First-principles data

With optB88-vdW//rev-vdW-DF2, we obtain for the reaction Rh(C2H4)(acac)* → Rh(acac)* + C2H4* on Rh(211) (acac: acetylacetonate) (remark: this method puts whole depositions too far uphill) a reaction energy for separately adsorbed reactants and products of -0.36 eV.